formula & symmetry & theory & electronic density of states near the Fermi level (within about 0.2 eV) [states/eV per atom] & near-EF spin polarization [%] & maximum site-projected spin moment [μ_B] \\
\hline
tetragonal MnCoPt₃Ni₃ & P-4m2, #115 & WC & 1.283 & -51.96 & 3.060 \\